Simulation summary

## Ni3Sn (space group P63/mmc), Li substituting for Ni, 1 in 18
DFT (r2SCAN) results
density of states within about 0.4 eV of the Fermi energy: 0.729 states/eV per atom

## triclinic AuNi3SbSn2 (space group P1)
HISS results
density of states within about 0.4 eV of the Fermi energy: 0.304 states/eV per atom

## cubic Fe3W (space group Pm-3m)
TM results
density of states within about 0.4 eV of the Fermi energy: 0.882 states/eV per atom
near-EF spin polarization: -39.53 %
largest atomic spin magnetic moment: 0.770 Bohr magnetons

## monoclinic Ir3Si5Y2 (space group C2/c), Pb-for-Si substitution (site 1 of 3), 1 in 20
DFT (r2SCAN) results
density of states within about 0.4 eV of the Fermi energy: 0.315 states/eV per atom

## trigonal Pd13Tl9 (space group P-3m1), neutral native Pd interstitial, 44-atom cell
hybrid DFT (HSE06) results
density of states within about 0.4 eV of the Fermi energy: 0.288 states/eV per atom

## monoclinic Al3C9Ta11Ti (space group Cm), middle pair
DFT (r2SCAN) results
density of states within about 0.4 eV of the Fermi energy: 0.274 states/eV per atom

## hexagonal Ag5Eu (space group P6/mmm)
DFT (PBEsol) results
density of states within about 0.4 eV of the Fermi energy: 1.471 states/eV per atom
near-EF spin polarization: 74.55 %
largest atomic spin magnetic moment: 6.865 Bohr magnetons

## tetragonal P2Rh5SnY (space group P4/mmm), Si-for-Sn substitution, 1 in 4
DFT (PBEsol) results
density of states within about 0.4 eV of the Fermi energy: 0.426 states/eV per atom